Task: estimate the DFT (r2SCAN) result for Ru diffusing interstitially in titanium disilicide (Cmcm) (axes a < c < b).
Answer: local magnetic moment on Ru in the transition state 0 μB, saddle-point relaxation volume 25.5 Å3, nearest ruthenium-silicon distance at the transition state 2.24 Å and nearest ruthenium-titanium distance at the transition state 2.68 Å